Calculated properties

| Formula | Space group | Theory | Calculated energy band gap [eV] |
|---|---|---|---|
| InAsS3 | Cmc21 | r²SCAN+rVV10 | 1.12 |
| HgIn6Te4 | P-1 | HSE06 hybrid DFT | 0.00 |